DFT results

* amorphous In-Ga-Zn oxide (In:Ga:Zn = 1:3:2), Zn atom (bonded to 4 O at 1.94 to 2.15 Å), defect-free, quenched sample 8: r²SCAN with semicore states (remark: such values missed their lab check; a learned potential made the glass) ⁶⁷Zn quadrupolar coupling constant C_Q 23.8 MHz
* amorphous In-Zn oxide (In:Zn = 1:2), Zn atom (neighbours O at 1.94, 1.97 and 2.02 Å; H at 1.68 Å; nearest metal Zn at 2.94 Å; 1.68 Å from the defect) at an O vacancy holding one H (charge +1; as H on metal; the missing O was bonded to 2 In and 2 Zn; nearest metals Zn at 1.9 Å, In at 2.3 Å, Zn at 2.6 Å, In at 2.7 Å and Zn at 3.1 Å): LAK on r²SCAN geometries (remark: such values missed their lab check; a learned potential made the glass) ⁶⁷Zn quadrupolar coupling constant C_Q -15.4 MHz, quadrupolar asymmetry parameter ηQ 0.81
* amorphous multicomponent oxide with In, Ga and Zn cations in a mole ratio of 1:3:6, Zn atom (bonded to 5 O; 3.70 Å from the defect) at an O vacancy (charge +2; the missing O was bonded to 1 Ga and 2 Zn; nearest metals Zn at 2.3 Å, Zn at 2.4 Å, Ga at 2.5 Å, Zn at 2.9 Å and Ga at 3.0 Å): r2SCAN (remark: such values missed their lab check; a learned potential made the glass) ⁶⁷Zn quadrupolar coupling constant C_Q 14.1 MHz, quadrupolar asymmetry parameter ηQ 0.36
* amorphous multicomponent oxide with In, Ga and Zn cations in a mole ratio of 2:1:3, Zn atom (bonded to 4 O at 1.90 to 2.06 Å) (the higher in coupling of 2 such), pristine, quenched model 5: r²SCAN with semicore states (remark: such values missed their lab check; a learned potential made the glass) ⁶⁷Zn quadrupolar coupling constant C_Q 30.6 MHz
* amorphous indium zinc oxide with an atomic In:Zn ratio of 1:3, Zn atom (bonded to 3 O; to 4 O without the defect; 1.85 Å from the defect) at an O vacancy (charge 0; the missing O was bonded to 1 In and 3 Zn; nearest metals In at 1.7 Å, Zn at 1.8 Å, Zn at 2.1 Å, Zn at 2.5 Å and In at 3.3 Å): HSE06 on r²SCAN geometries (remark: such values missed their lab check; a learned potential made the glass; it may ionize in a larger cell) ⁶⁷Zn quadrupolar coupling constant C_Q 16.5 MHz
* amorphous In-Ga-Zn oxide (In:Ga:Zn = 3:1:2), Zn atom (bonded to 4 O; 3.94 Å from the defect) at an O vacancy holding two H (charge 0; as two H on metals; the missing O was bonded to 2 In, 1 Ga and 1 Zn; nearest metals In at 2.0 Å, In at 2.2 Å, Ga at 2.3 Å, Zn at 2.8 Å and Ga at 3.3 Å): HSE06 on r²SCAN geometries (remark: such values missed their lab check; a learned potential made the glass; includes a lasting rearrangement of the glass) ⁶⁷Zn quadrupolar coupling constant C_Q 14.3 MHz
* amorphous Ga-Zn oxide (Ga:Zn = 1:5), Zn atom (neighbours O at 1.93, 1.95 and 1.98 Å; H at 1.67 Å; nearest metal Zn at 2.55 Å; 1.67 Å from the defect) at an O vacancy holding one H (charge +1; as H on metal; the missing O was bonded to 5 Zn; nearest metals Zn at 2.1 Å, Zn at 2.1 Å, Zn at 2.4 Å, Zn at 2.4 Å and Zn at 2.8 Å): LAK on r²SCAN geometries (remark: such values missed their lab check; a learned potential made the glass) ⁶⁷Zn quadrupolar coupling constant C_Q 20.6 MHz, quadrupolar asymmetry parameter ηQ 0.50
* amorphous gallium zinc oxide with an atomic Ga:Zn ratio of 2:1, Zn atom (bonded to 4 O; 3.84 Å from the defect) at interstitial H (charge -1; as H on metal; nearest metals Ga at 1.5 Å, Ga at 2.6 Å, Ga at 2.8 Å, Ga at 3.1 Å and Zn at 3.1 Å): r2SCAN (remark: such values missed their lab check; a learned potential made the glass; usually not the lowest form at this charge; includes a lasting rearrangement of the glass) ⁶⁷Zn quadrupolar coupling constant C_Q 21.8 MHz, quadrupolar asymmetry parameter ηQ 0.75